Relaxed structures from a DFT study of In on Si's site near the interface of amorphous SiO2 on amorphous InGaZnO4

They can include metastable forms and reference structures, such as a clean host or a free molecule. Learned potentials proposed many of the starting structures, and made any amorphous part.

A periodic cell (Ga20In21O150Si34Zn20, charge -1), relaxed in r2SCAN:
245
Lattice="11 0 0 0 11 0 0 0 26.3236" pbc="T T T"
O 6.892 4.517 -0.001
Si 9.31 10.05 0.121
O 4.742 10.263 0.083
O 7.618 9.943 0.193
O 9.758 0.527 0.429
O 6.721 1.86 0.378
O 1.559 7.442 0.514
Zn 8.834 2.123 0.621
O 4.652 3.727 0.561
Zn 0.465 5.754 0.6
Ga 6.272 0.133 0.734
O 2.171 2.484 0.735
O 2.08 10.408 0.805
In 5.416 5.765 0.939
O 9.562 5.992 1.01
O 6.677 7.421 1.144
O 10.003 9.016 1.188
In 8.657 7.536 1.933
Ga 0.924 8.699 1.909
Zn 2.985 3.866 1.995
In 1.882 0.985 2.202
O 9.022 3.213 2.189
O 1.054 4.709 2.207
O 6.057 10.775 2.497
O 4.292 5.383 2.669
Zn 4.617 9.368 2.706
O 2.698 8.443 2.827
Ga 10.668 3.599 2.872
O 5.989 2.828 3.148
O 10.943 7.456 3.088
O 0.728 10.231 3.138
O 0.418 1.991 3.31
O 3.503 10.917 3.307
O 3.117 2.52 3.446
Zn 7.849 2.478 3.507
Zn 3.653 6.977 3.739
O 8.164 8.549 3.675
Ga 5.554 4.496 3.78
O 7.011 5.623 3.891
Zn 0.775 5.889 3.939
Zn 7.389 10.279 3.893
In 5.022 1.195 4.006
O 5.131 8.194 4.231
Ga 2.241 9.838 4.157
O 8.553 0.809 4.255
O 10.34 4.511 4.503
In 10.642 0.596 4.672
In 9.956 8.177 4.801
O 2.416 6.122 4.927
Zn 6.82 7.401 4.873
Ga 2.554 2.21 5.187
O 6.118 10.857 5.272
O 1.761 0.548 5.386
O 4.761 4.579 5.433
In 8.376 4.946 5.389
O 7.293 3.135 5.544
O 2.689 8.992 5.691
O 8.576 6.967 5.842
O 10.649 9.813 5.769
O 4.262 1.899 5.905
Zn 4.986 9.297 5.97
O 0.191 6.966 6.082
O 10.131 1.842 6.326
O 1.856 3.569 6.265
Ga 3.162 4.984 6.293
In 7.947 1.25 6.38
Zn 10.863 3.646 6.354
Ga 1.892 7.524 6.505
Ga 5.623 3.506 6.729
O 6.194 7.936 6.918
O 9.446 4.772 7.266
In 1.989 10.476 7.261
O 3.028 6.4 7.44
O 8.217 10.457 7.376
Ga 10.021 6.607 7.516
O 6.134 1.815 7.586
O 6.609 4.926 7.583
Zn 10.076 9.778 7.641
O 4.221 10.15 7.579
Ga 4.487 0.969 7.659
Ga 7.51 8.823 7.849
O 4.003 3.912 7.878
O 2.715 1.289 8.145
O 1.522 8.604 8.116
O 9.204 8.099 8.275
Zn 10.356 1.651 8.386
O 8.485 2.236 8.43
Ga 2.377 3.053 8.441
Zn 5.626 6.623 8.352
O 0.308 10.979 8.492
Ga 7.958 4.052 8.565
O 0.533 3.263 8.738
O 0.37 6.13 8.769
Ga 6.784 1.495 9.393
In 2.256 7.01 9.401
O 4.318 7.672 9.471
O 6.839 9.142 9.548
O 4.997 0.749 9.662
Ga 10.758 4.672 9.694
In 4.753 9.639 9.774
O 6.601 3.343 9.855
Zn 4.808 4.134 9.875
O 8.919 4.965 9.875
Zn 0.906 9.775 10.077
O 3.104 3.085 10.214
O 6.243 6.148 10.357
O 3.451 5.601 10.579
O 2.83 10.178 10.745
O 7.647 0.73 10.811
In 8.386 9.656 10.839
O 10.294 10.459 10.937
In 3.153 1.189 11.001
Ga 7.901 5.935 11.149
O 1.349 8.075 11.063
O 0.499 5.043 11.343
Ga 4.756 6.771 11.313
O 9.732 2.631 11.402
Zn 2.315 4.296 11.521
O 8.93 7.39 11.59
In 7.67 2.739 11.743
Ga 10.578 1.047 11.905
O 1.291 1.669 11.891
O 4.738 8.572 11.991
O 5.573 2.561 12.204
In 0.129 6.981 12.351
O 7.587 4.737 12.51
Zn 10.47 3.967 12.661
In 2.671 9.011 12.739
O 7.541 9.538 12.732
O 3.552 1.167 13.088
O 4.638 5.826 13.059
O 2.55 4.255 13.423
O 2.218 6.936 13.357
O 9.913 0.228 13.528
Zn 7.841 0.297 13.465
Si 5.082 1.627 13.463
Zn 8.481 7.985 13.511
Ga 5.716 9.287 13.477
O 5.844 0.186 13.572
O 10.358 8.528 13.575
O 10.155 5.657 13.667
O 7.849 2.166 13.799
O 1.336 10.225 13.773
In 6.087 4.271 13.94
Si 3.182 5.708 13.86
In 1.947 2.183 14.015
O 0.031 2.848 14.048
Si 10.799 9.969 14.169
O 6.606 7.913 14.385
O 4.057 9.261 14.496
O 5.091 2.63 14.712
In 9.367 2.484 15.142
Si 9.661 5.615 15.223
O 8.634 6.91 15.397
O 6.287 5.496 15.516
O 3.435 5.713 15.462
O 8.8 4.349 15.613
Si 6.976 6.907 15.612
O 10.332 9.923 15.736
O 2.126 2.12 16.022
Si 4.066 9.747 16.059
O 10.981 5.751 16.154
O 5.443 10.581 16.265
O 2.775 10.608 16.462
O 9.974 1.384 16.656
O 7.961 10.713 16.685
Si 9.588 10.856 16.839
O 4.436 3.794 17.047
Si 3.606 5.162 16.978
O 6.618 7.553 17.049
Si 2.488 1.067 17.147
O 4.158 8.521 17.103
Si 6.529 0.186 17.285
O 6.343 1.802 17.347
O 2.102 4.989 17.586
Si 0.56 5.483 17.624
Si 5.002 2.562 17.899
Si 5.218 7.57 17.865
O 3.829 1.459 18.001
O 4.449 6.16 17.952
O 1.342 0.912 18.277
O 10.085 10.486 18.345
O 0.496 6.934 18.361
O 10.649 4.417 18.459
O 6.341 10.617 18.797
Si 0.004 0.604 19.098
O 5.675 8.116 19.334
O 10.111 1.935 19.382
O 5.409 3.107 19.383
Si 10.395 3.471 19.75
O 2.557 8.072 19.654
Si 1.11 7.341 19.779
Si 5.796 9.628 19.938
O 3.168 4.041 20.409
O 4.277 9.944 20.424
O 0.439 0 20.534
Si 4.746 3.836 20.641
O 1.319 5.993 20.638
O 0.139 8.359 20.579
O 0.713 3.451 20.682
O 9.169 4.049 20.678
O 5.343 5.326 20.882
Si 3.308 8.756 20.925
Si 1.805 4.535 21.095
O 6.688 9.756 21.277
Si 0.631 9.675 21.406
O 4.059 7.581 21.763
O 2.174 9.44 21.849
O 4.98 2.968 21.989
Si 5.051 6.355 22.09
Si 8.851 3.921 22.256
O 7.558 2.995 22.517
O 6.497 6.949 22.454
O 1.971 4.638 22.695
O 8.917 8.009 22.85
O 10.814 9.827 22.771
Si 6.728 10.334 22.805
O 6.065 0.808 22.902
Si 6.119 2.409 22.983
O 10.174 3.381 23.014
O 8.562 5.372 22.985
O 8.309 10.566 23.128
Si 7.885 6.839 23.224
O 4.418 5.501 23.347
Si 9.421 9.446 23.435
Si 2.958 5.009 23.9
O 6.059 9.341 23.869
O 5.786 2.891 24.499
Si 10.58 3.4 24.585
O 2.392 6.303 24.716
O 0.752 2.316 24.831
O 2.992 3.654 24.803
O 7.615 6.876 24.835
O 9.674 9.37 25.02
O 3.001 0.886 25.135
O 2.839 9.046 25.085
O 10.915 4.894 25.179
O 9.148 3.131 25.34
Si 2.26 2.333 25.442
In 8.721 5.227 25.655
Si 2.765 7.532 25.71
In 6.207 8.409 25.652
Si 3.148 10.437 25.908
Si 5.952 3.188 26.08
O 4.32 7.244 26.195

A periodic cell (Ga20In21O150Si34Zn20, net moment 1 μB), relaxed in r2SCAN:
245
Lattice="11 0 0 0 11 0 0 0 26.3236" pbc="T T T"
O 6.868 4.53 0.011
Si 9.291 10.077 0.132
O 7.598 9.965 0.192
O 4.682 10.266 0.17
O 6.691 1.881 0.382
O 9.735 0.544 0.493
O 1.541 7.445 0.536
Zn 8.807 2.145 0.641
O 4.625 3.751 0.575
Zn 0.452 5.76 0.609
Ga 6.249 0.151 0.734
O 2.128 2.496 0.747
O 2 10.4 0.814
In 5.411 5.788 0.947
O 9.553 5.997 1.051
O 6.689 7.433 1.16
O 9.984 9.024 1.187
Ga 0.887 8.74 1.899
Zn 2.99 3.883 1.973
In 8.661 7.551 1.979
In 1.823 1.002 2.197
O 9.041 3.22 2.222
O 1.048 4.734 2.237
O 6.047 10.825 2.504
Zn 4.573 9.418 2.64
O 4.297 5.417 2.684
O 2.632 8.473 2.834
Ga 10.667 3.63 2.924
O 10.893 7.498 3.127
O 5.999 2.884 3.173
O 0.677 10.274 3.163
O 3.456 10.947 3.281
O 0.466 2.055 3.417
O 3.135 2.556 3.427
Zn 7.846 2.508 3.524
Zn 3.617 7.01 3.708
O 8.151 8.576 3.731
Ga 5.563 4.551 3.796
O 7.026 5.682 3.936
Zn 0.757 5.928 3.925
Zn 7.348 10.31 3.92
In 4.986 1.236 3.963
O 5.091 8.239 4.164
Ga 2.21 9.864 4.156
O 8.538 0.833 4.272
O 10.332 4.552 4.561
In 10.627 0.62 4.714
O 2.389 6.164 4.931
Zn 6.777 7.45 4.854
In 9.948 8.226 4.857
Ga 2.506 2.245 5.135
O 6.04 10.898 5.26
O 1.766 0.572 5.398
O 4.758 4.641 5.449
In 8.391 5.024 5.429
O 7.297 3.211 5.575
O 2.675 9.018 5.696
O 10.731 9.829 5.83
O 4.222 1.948 5.877
Zn 4.918 9.321 5.9
O 8.578 7.048 5.972
O 0.171 7.006 6.162
O 1.843 3.571 6.289
Ga 3.131 4.998 6.265
In 7.965 1.314 6.377
O 10.119 1.84 6.378
Zn 10.827 3.625 6.438
Ga 1.881 7.554 6.506
Ga 5.618 3.54 6.714
O 6.141 7.937 6.834
O 8.213 10.417 7.178
O 9.417 4.822 7.347
In 1.939 10.515 7.254
O 2.953 6.378 7.447
Ga 4.484 0.972 7.544
O 6.098 1.849 7.57
O 6.596 4.955 7.62
Ga 10.006 6.672 7.59
O 4.214 10.161 7.555
Ga 7.489 8.827 7.705
Zn 10.035 9.896 7.663
O 3.994 3.914 7.876
O 2.753 1.273 8.207
O 1.558 8.638 8.166
Zn 5.66 6.615 8.312
O 8.412 2.229 8.392
Ga 2.36 3.048 8.396
O 9.162 8.168 8.407
O 0.293 0.035 8.544
Ga 7.975 4.073 8.557
Zn 10.28 1.685 8.713
O 0.526 3.304 8.735
O 0.305 6.207 8.907
Ga 6.768 1.535 9.374
In 2.309 6.983 9.393
O 4.375 7.625 9.421
O 6.84 9.21 9.406
O 5.07 0.722 9.682
In 4.777 9.611 9.674
Zn 4.793 4.075 9.8
Ga 10.812 4.679 9.779
O 6.604 3.375 9.86
O 8.954 4.742 10.027
Zn 0.97 9.666 9.982
O 3.067 3.057 10.206
O 6.386 6.266 10.38
O 3.571 5.564 10.537
In 8.497 9.127 10.632
O 2.898 10.082 10.677
O 7.739 0.77 10.804
In 3.171 1.115 10.843
O 9.629 2.034 10.858
O 10.284 10.083 10.874
O 1.443 8.005 11.078
Ga 7.953 5.841 11.205
Ga 4.837 6.752 11.285
O 0.602 4.95 11.414
Zn 2.499 4.305 11.539
O 9.063 7.24 11.592
In 7.764 2.854 11.7
Ga 10.538 0.709 11.777
O 1.271 1.199 11.757
O 4.749 8.506 11.976
O 5.62 2.586 12.177
In 0.177 6.932 12.318
O 7.518 9.358 12.488
O 7.575 4.738 12.597
In 2.716 8.994 12.681
O 3.598 1.119 12.944
Zn 7.836 0.197 13.021
O 4.606 5.805 13.063
Zn 0.443 4.15 13.292
O 9.87 0.019 13.431
O 5.886 0.122 13.405
Si 5.122 1.576 13.375
O 2.217 7.025 13.425
Ga 5.74 9.239 13.421
O 2.424 4.385 13.457
Zn 8.5 7.986 13.525
O 7.937 2.02 13.587
O 10.4 8.399 13.616
O 0.006 2.432 13.728
O 10.303 5.618 13.733
In 1.773 1.352 13.942
In 5.992 4.232 13.931
Si 3.168 5.79 13.901
O 1.316 10.185 13.858
Si 10.747 9.852 14.2
O 6.674 7.974 14.439
O 4.075 9.28 14.452
O 5.166 2.501 14.682
In 9.364 2.377 14.972
Si 9.68 5.553 15.242
O 8.649 6.833 15.375
O 8.854 4.237 15.525
O 6.285 5.49 15.462
O 3.438 5.771 15.492
Si 6.997 6.881 15.616
O 10.263 9.848 15.743
O 2.097 1.95 15.846
Si 4.103 9.717 16.036
O 10.977 5.675 16.198
O 5.444 10.604 16.231
O 9.988 1.344 16.531
O 2.783 10.526 16.469
O 7.941 10.71 16.742
Si 9.561 10.844 16.834
O 4.436 3.799 16.975
Si 3.61 5.173 16.993
O 4.239 8.471 17.045
Si 2.476 1.017 17.084
O 6.675 7.47 17.083
Si 6.501 0.199 17.295
O 6.328 1.814 17.354
O 2.112 4.967 17.602
Si 0.568 5.452 17.671
O 3.796 1.479 17.919
Si 4.976 2.576 17.866
Si 5.261 7.537 17.878
O 4.466 6.141 17.981
O 1.326 0.928 18.21
O 10.095 10.495 18.326
O 0.488 6.918 18.368
O 10.661 4.394 18.504
O 6.263 10.631 18.8
Si 0.024 0.6 19.08
O 5.683 8.119 19.338
O 10.118 1.918 19.369
O 5.333 3.13 19.356
O 2.528 8.03 19.679
Si 10.392 3.444 19.785
Si 1.067 7.329 19.802
Si 5.755 9.633 19.951
O 3.14 4.102 20.432
O 4.228 9.916 20.426
O 0.502 10.992 20.495
Si 4.715 3.852 20.642
O 0.098 8.37 20.573
O 0.704 3.42 20.726
O 9.15 4.014 20.691
O 1.226 5.98 20.671
O 5.356 5.322 20.901
Si 3.275 8.725 20.947
Si 1.766 4.541 21.131
O 6.637 9.777 21.294
Si 0.613 9.677 21.4
O 4.043 7.56 21.779
O 2.139 9.396 21.876
O 4.948 2.962 21.975
Si 5.046 6.345 22.112
Si 8.823 3.922 22.27
O 7.522 3.01 22.536
O 6.477 6.963 22.488
O 1.94 4.651 22.728
O 10.763 9.884 22.736
Si 6.68 10.349 22.825
O 6.019 0.822 22.929
O 8.902 8.032 22.87
Si 6.079 2.423 22.99
O 10.141 3.382 23.035
O 8.552 5.388 22.971
O 8.259 10.581 23.145
Si 7.88 6.848 23.233
O 4.405 5.486 23.362
Si 9.394 9.481 23.437
Si 2.946 5.003 23.923
O 6.01 9.363 23.899
O 5.743 2.916 24.504
Si 10.551 3.407 24.603
O 0.718 2.316 24.845
O 2.971 3.64 24.816
O 2.393 6.292 24.755
O 7.619 6.883 24.848
O 9.675 9.431 25.02
O 2.816 9.045 25.108
O 2.966 0.88 25.168
O 10.893 4.899 25.199
O 9.12 3.146 25.364
Si 2.225 2.331 25.453
In 8.708 5.242 25.691
Si 2.752 7.533 25.736
In 6.217 8.408 25.662
Si 3.102 10.432 25.938
Si 5.921 3.208 26.084
O 4.311 7.268 26.226

A periodic cell (Ga20In21O150Si34Zn20, net moment 1 μB), relaxed in HSE06:
245
Lattice="11 0 0 0 11 0 0 0 26.3236" pbc="T T T"
O 6.878 4.516 0.023
Si 9.294 10.052 0.099
O 4.715 10.28 0.087
O 7.603 9.935 0.189
O 9.732 0.526 0.403
O 6.695 1.862 0.392
O 1.571 7.448 0.527
Zn 8.822 2.126 0.593
O 4.64 3.74 0.563
Zn 0.45 5.776 0.59
Ga 6.253 0.128 0.719
O 2.168 2.46 0.735
O 2.073 10.394 0.819
In 5.404 5.769 0.931
O 9.548 6.011 1.026
O 6.682 7.409 1.116
O 9.997 9.03 1.171
In 8.646 7.574 1.896
Ga 0.948 8.725 1.895
Zn 3.002 3.848 1.98
In 1.891 0.981 2.206
O 9.052 3.194 2.183
O 1.058 4.707 2.195
O 6.054 10.777 2.489
O 4.323 5.391 2.68
Zn 4.612 9.382 2.712
O 2.719 8.457 2.839
Ga 10.687 3.594 2.865
O 10.982 7.482 3.085
O 0.743 10.242 3.141
O 5.999 2.827 3.194
O 0.441 1.994 3.321
O 3.503 10.931 3.334
O 3.128 2.52 3.449
Zn 7.861 2.479 3.485
Zn 3.669 6.983 3.747
O 8.174 8.542 3.662
Ga 5.558 4.498 3.801
O 7.017 5.61 3.93
Zn 0.81 5.897 3.888
Zn 7.408 10.29 3.864
In 5.031 1.192 4.011
O 5.142 8.208 4.248
Ga 2.244 9.837 4.16
O 8.56 0.824 4.258
O 10.356 4.521 4.493
In 10.646 0.609 4.664
In 9.969 8.165 4.774
O 2.421 6.132 4.937
Zn 6.84 7.399 4.854
Ga 2.563 2.2 5.181
O 6.151 10.876 5.267
O 1.75 0.553 5.407
In 8.41 4.95 5.379
O 4.763 4.571 5.456
O 7.313 3.161 5.587
O 2.665 9.009 5.708
O 10.574 9.829 5.731
O 8.606 6.962 5.842
O 4.263 1.88 5.906
Zn 5.029 9.312 5.964
O 0.199 7.012 6.104
O 10.126 1.859 6.316
O 1.873 3.559 6.266
Zn 10.878 3.657 6.317
Ga 3.157 4.979 6.291
In 7.945 1.255 6.362
Ga 1.902 7.53 6.514
Ga 5.649 3.52 6.742
O 6.225 7.951 6.932
O 9.458 4.783 7.277
In 2.013 10.49 7.262
O 3.008 6.385 7.45
O 8.195 10.51 7.443
Ga 10.016 6.632 7.504
Ga 4.512 0.978 7.642
O 6.146 1.829 7.6
O 6.606 4.923 7.638
Zn 10.063 9.818 7.601
O 4.25 10.159 7.573
O 4.009 3.901 7.896
Ga 7.524 8.849 7.853
O 2.753 1.274 8.18
O 1.577 8.628 8.158
Zn 10.385 1.669 8.348
O 9.213 8.131 8.275
Zn 5.659 6.631 8.351
O 8.501 2.224 8.451
Ga 2.402 3.036 8.459
O 0.321 10.983 8.467
Ga 7.983 4.038 8.557
O 0.568 3.272 8.761
O 0.356 6.17 8.787
Ga 6.83 1.469 9.399
In 2.268 7.004 9.396
O 4.338 7.668 9.482
O 6.854 9.13 9.563
O 5.047 0.722 9.677
Ga 10.777 4.691 9.679
In 4.761 9.635 9.725
Zn 4.834 4.113 9.843
O 6.636 3.317 9.866
O 8.934 4.926 9.901
Zn 0.935 9.742 10.03
O 3.135 3.059 10.241
O 6.248 6.128 10.383
O 3.455 5.604 10.568
In 8.429 9.614 10.796
O 2.869 10.167 10.763
O 7.683 0.712 10.862
O 10.322 10.425 10.927
In 3.211 1.167 11.008
Ga 7.91 5.914 11.143
O 1.373 8.059 11.084
O 0.515 5.032 11.34
Ga 4.753 6.771 11.291
O 9.767 2.596 11.435
Zn 2.345 4.303 11.511
O 8.915 7.379 11.595
In 7.716 2.767 11.707
Ga 10.616 1.013 11.89
O 1.347 1.589 11.933
O 4.737 8.539 12.022
O 5.647 2.575 12.197
In 0.162 6.955 12.359
O 7.602 4.724 12.526
Zn 10.539 3.939 12.672
In 2.662 9.003 12.723
O 7.537 9.513 12.708
O 3.657 1.171 13.105
O 4.615 5.818 13.061
Zn 7.87 0.244 13.33
O 2.541 4.241 13.424
O 2.215 6.932 13.38
O 9.848 0.155 13.485
Si 5.17 1.68 13.461
Zn 8.49 7.931 13.509
Ga 5.715 9.231 13.487
O 5.954 0.206 13.566
O 10.351 8.48 13.579
O 10.186 5.634 13.666
O 7.913 2.038 13.773
O 1.295 10.198 13.766
In 6.059 4.373 13.918
Si 3.164 5.694 13.873
In 1.98 2.148 14.006
O 0.035 2.74 14.023
Si 10.769 9.918 14.172
O 6.659 7.926 14.416
O 4.082 9.325 14.475
O 5.214 2.671 14.703
In 9.406 2.449 15.17
Si 9.661 5.571 15.208
O 8.655 6.87 15.41
O 8.76 4.301 15.497
O 6.287 5.524 15.525
O 3.434 5.686 15.464
Si 7.008 6.91 15.651
O 10.28 9.901 15.722
O 2.158 2.08 15.995
Si 4.089 9.759 16.061
O 10.953 5.648 16.169
O 5.452 10.607 16.261
O 2.785 10.585 16.471
O 9.962 1.341 16.667
O 7.948 10.693 16.747
Si 9.571 10.817 16.866
Si 3.604 5.152 16.988
Si 2.498 1.047 17.146
O 4.434 3.785 17.055
O 6.654 7.546 17.083
O 4.202 8.501 17.054
Si 6.517 0.191 17.322
O 6.341 1.804 17.376
O 2.1 4.979 17.584
Si 0.551 5.436 17.643
Si 4.995 2.559 17.92
O 4.453 6.16 17.938
Si 5.232 7.561 17.868
O 3.828 1.45 17.997
O 1.339 0.902 18.253
O 10.113 10.443 18.345
O 0.463 6.893 18.357
O 10.659 4.356 18.469
O 6.284 10.62 18.817
Si 0.026 0.566 19.099
O 5.657 8.118 19.333
O 10.125 1.886 19.389
O 5.38 3.098 19.402
O 2.518 8.036 19.652
Si 10.397 3.42 19.767
Si 1.071 7.307 19.779
Si 5.751 9.623 19.955
O 3.154 4.04 20.445
O 4.226 9.909 20.424
O 0.485 10.956 20.517
O 1.274 5.957 20.629
O 0.104 8.33 20.573
O 0.708 3.415 20.703
Si 4.729 3.821 20.668
O 9.155 3.99 20.665
O 5.344 5.301 20.899
Si 3.272 8.71 20.925
Si 1.78 4.518 21.116
O 6.638 9.764 21.288
Si 0.615 9.634 21.404
O 4.039 7.542 21.746
O 2.143 9.369 21.866
O 4.966 2.946 22.005
Si 5.034 6.332 22.099
Si 8.831 3.902 22.243
O 7.543 2.978 22.521
O 6.464 6.944 22.477
O 1.935 4.649 22.712
O 10.781 9.823 22.749
O 8.891 8.002 22.835
Si 6.703 10.332 22.815
O 6.046 0.802 22.937
O 8.542 5.368 22.918
Si 6.108 2.4 22.999
O 10.152 3.382 23.013
O 8.285 10.556 23.115
Si 7.874 6.819 23.203
O 4.389 5.483 23.347
Si 9.395 9.437 23.418
Si 2.935 4.997 23.91
O 6.046 9.339 23.883
O 5.784 2.898 24.51
Si 10.553 3.421 24.581
O 2.389 6.286 24.745
O 2.968 3.636 24.802
O 7.624 6.847 24.816
O 0.716 2.336 24.852
O 9.646 9.363 25.002
O 2.948 0.869 25.129
O 2.828 9.039 25.091
O 10.878 4.912 25.178
O 9.121 3.16 25.334
Si 2.229 2.321 25.441
In 6.221 8.387 25.632
In 8.705 5.234 25.684
Si 2.767 7.529 25.715
Si 3.128 10.431 25.908
Si 5.94 3.192 26.089
O 4.323 7.246 26.192

A periodic cell (Ga20In21O150Si34Zn20, charge -1), relaxed in HSE06:
245
Lattice="11 0 0 0 11 0 0 0 26.3236" pbc="T T T"
O 6.879 4.52 0.008
Si 9.289 10.048 0.092
O 4.722 10.29 0.064
O 7.601 9.94 0.182
O 9.729 0.528 0.355
O 6.696 1.867 0.371
O 4.64 3.747 0.541
O 1.573 7.457 0.518
Zn 8.823 2.124 0.6
Zn 0.459 5.782 0.592
Ga 6.252 0.136 0.711
O 2.175 2.469 0.721
O 2.076 10.411 0.8
In 5.413 5.768 0.941
O 9.559 6.02 1.021
O 6.702 7.398 1.114
O 9.996 9.04 1.169
In 8.664 7.575 1.918
Ga 0.95 8.726 1.903
Zn 2.993 3.86 1.986
In 1.893 0.993 2.197
O 9.034 3.214 2.169
O 1.057 4.717 2.187
O 6.059 10.788 2.475
O 4.315 5.392 2.671
Zn 4.624 9.391 2.726
O 2.712 8.466 2.827
Ga 10.676 3.608 2.851
O 10.963 7.488 3.078
O 0.741 10.249 3.125
O 5.986 2.846 3.171
O 0.405 1.99 3.268
O 3.506 10.936 3.302
O 3.103 2.517 3.429
Zn 7.852 2.517 3.498
Zn 3.66 6.993 3.74
O 8.181 8.578 3.654
Ga 5.563 4.515 3.801
O 7.02 5.634 3.899
Zn 0.797 5.909 3.91
Zn 7.402 10.316 3.877
In 5.023 1.206 3.994
O 5.141 8.202 4.231
Ga 2.244 9.863 4.153
O 8.559 0.851 4.262
O 10.347 4.537 4.47
In 10.651 0.629 4.655
In 9.97 8.2 4.777
O 2.42 6.152 4.928
Zn 6.839 7.421 4.853
Ga 2.562 2.221 5.184
O 6.111 10.867 5.239
O 1.758 0.561 5.37
In 8.418 4.986 5.366
O 7.329 3.2 5.539
O 4.766 4.61 5.451
O 2.677 9.019 5.683
O 10.609 9.853 5.731
O 8.597 6.994 5.81
O 4.272 1.917 5.867
Zn 5.006 9.314 5.963
O 0.201 7.022 6.08
O 1.855 3.607 6.189
O 10.164 1.884 6.307
Zn 10.887 3.693 6.321
Ga 3.148 4.995 6.299
In 7.991 1.319 6.363
Ga 1.905 7.551 6.503
Ga 5.642 3.558 6.734
O 6.233 7.976 6.926
O 9.471 4.827 7.258
In 2.005 10.505 7.255
O 3.012 6.415 7.441
O 8.22 10.536 7.383
O 6.148 1.865 7.528
Ga 10.039 6.66 7.505
Ga 4.504 0.99 7.608
O 6.609 4.949 7.632
Zn 10.086 9.838 7.61
O 4.226 10.173 7.553
Ga 7.533 8.893 7.837
O 3.99 3.92 7.881
O 2.73 1.325 8.056
O 1.565 8.645 8.121
O 9.221 8.158 8.237
Zn 10.397 1.705 8.361
O 8.509 2.29 8.384
Zn 5.7 6.691 8.39
O 0.32 0.009 8.498
Ga 2.423 3.034 8.535
Ga 7.984 4.083 8.566
O 0.586 3.306 8.772
O 0.374 6.203 8.778
Ga 6.793 1.525 9.314
In 2.285 7.055 9.393
O 4.353 7.717 9.492
O 6.872 9.166 9.542
O 5.037 0.761 9.569
Ga 10.796 4.738 9.683
Zn 4.836 4.195 9.831
In 4.773 9.684 9.765
O 6.617 3.345 9.864
O 8.953 4.933 9.899
Zn 0.989 9.845 10.108
O 3.177 3.067 10.271
O 6.277 6.165 10.391
O 3.477 5.632 10.522
O 7.729 0.753 10.668
In 8.417 9.748 10.791
O 2.897 10.28 10.79
O 10.358 10.462 11.012
O 1.406 8.106 11.083
In 3.406 1.243 11.19
Ga 7.914 5.861 11.199
O 0.524 5.069 11.349
Ga 4.777 6.827 11.311
O 9.753 2.562 11.511
Zn 2.364 4.36 11.512
O 8.964 7.305 11.618
In 7.648 2.636 11.714
Ga 10.709 1.042 11.95
O 1.421 1.669 11.997
O 4.779 8.683 11.98
O 5.562 2.094 12.066
In 0.163 7.009 12.377
O 7.619 4.595 12.512
Zn 10.446 4 12.629
O 7.576 9.584 12.663
In 2.714 8.993 12.76
O 4.619 6.106 13.03
O 3.616 1.095 13.328
O 2.706 4.301 13.395
O 2.16 6.952 13.414
Zn 8.489 8 13.432
Si 5.181 1.528 13.539
Ga 5.747 9.271 13.503
Zn 7.919 0.235 13.585
O 10.012 0.28 13.635
O 10.333 8.541 13.607
O 10.126 5.687 13.676
O 5.956 0.118 13.835
O 7.975 2.14 13.829
Si 3.257 5.79 13.848
O 1.367 10.131 13.83
In 2.074 2.319 14.044
O 0.186 3.057 14.087
Si 10.838 9.943 14.233
In 6.828 3.996 14.414
O 6.758 7.984 14.42
O 4.094 9.2 14.535
O 5.323 2.659 14.649
In 9.638 2.347 15.078
Si 9.654 5.56 15.218
O 8.77 4.221 15.439
O 6.275 5.568 15.502
O 3.453 5.743 15.463
O 8.662 6.822 15.54
Si 7.017 6.946 15.65
O 10.325 9.915 15.788
O 2.061 2.066 16.042
Si 4.044 9.69 16.091
O 10.942 5.554 16.179
O 5.4 10.519 16.379
O 2.758 10.566 16.472
O 9.884 1.355 16.735
O 7.927 10.659 16.735
Si 3.634 5.149 16.949
Si 9.547 10.811 16.898
O 4.443 3.758 16.999
O 6.596 7.599 17.06
O 4.096 8.455 17.128
Si 2.457 1.016 17.153
Si 6.503 0.151 17.343
O 6.308 1.769 17.363
O 2.133 4.959 17.569
Si 0.582 5.396 17.637
Si 4.964 2.537 17.898
Si 5.199 7.548 17.877
O 3.786 1.447 18.002
O 4.492 6.107 17.951
O 1.315 0.841 18.28
O 0.484 6.865 18.334
O 10.053 10.438 18.393
O 10.697 4.33 18.49
O 6.335 10.625 18.867
Si 10.998 0.543 19.129
O 5.654 8.105 19.34
O 10.121 1.875 19.428
O 5.362 3.097 19.372
O 2.527 8.018 19.645
Si 10.411 3.408 19.786
Si 1.08 7.289 19.758
Si 5.764 9.607 19.965
O 4.234 9.899 20.427
O 3.156 4.029 20.457
O 1.275 5.942 20.613
O 0.112 8.31 20.555
O 0.455 10.939 20.551
O 0.715 3.397 20.733
Si 4.733 3.807 20.653
O 9.167 3.997 20.668
O 5.354 5.284 20.892
Si 3.281 8.696 20.915
Si 1.783 4.512 21.123
O 6.641 9.73 21.306
Si 0.616 9.604 21.408
O 4.04 7.524 21.738
O 2.15 9.35 21.856
O 4.984 2.92 21.98
Si 5.039 6.317 22.089
Si 8.837 3.896 22.245
O 7.555 2.961 22.51
O 6.465 6.932 22.469
O 1.932 4.67 22.715
O 8.888 7.984 22.824
O 10.801 9.765 22.767
Si 6.719 10.317 22.822
O 6.064 0.789 22.942
O 8.536 5.357 22.919
Si 6.118 2.388 22.99
O 10.156 3.38 23.016
O 8.305 10.543 23.103
Si 7.87 6.807 23.203
O 4.396 5.47 23.338
Si 9.399 9.41 23.42
Si 2.942 5.001 23.91
O 6.067 9.326 23.891
O 5.788 2.903 24.492
Si 10.558 3.424 24.584
O 2.407 6.291 24.746
O 0.721 2.337 24.843
O 2.974 3.634 24.786
O 7.623 6.84 24.814
O 9.632 9.331 25.004
O 2.956 0.875 25.109
O 2.837 9.042 25.083
O 10.886 4.915 25.174
O 9.129 3.163 25.338
Si 2.235 2.324 25.432
In 6.229 8.386 25.648
In 8.71 5.235 25.694
Si 2.777 7.537 25.718
Si 3.134 10.439 25.897
Si 5.941 3.198 26.074
O 4.331 7.253 26.2
